Computed values

HSE06 run on interstitial C near the interface of SiO2 on the polar faces of 4H-SiC, 1.0 Å into the amorphous SiO2 from interface 1, the Si face, (0001), of 4H-SiC against SiO2, bonded to 1 H + 1 O + 1 Si at charge +2, bonded to 1 O + 3 Si at charge -2 (remark: one site in one model; a metastable level; the defect moves or rebonds away from this site; this method missed its lab check) finished: thermodynamic charge-state transition energy (+2/+1) measured from the valence band top of 4H-SiC = 0.61 eV, EC − E(+2/+1) for 4H-SiC = 2.53 eV, +2/+1 CTL referenced to the VBM of amorphous SiO2 = 2.83 eV, (+2/+1) charge transition level below the CBM of amorphous SiO2 = 4.64 eV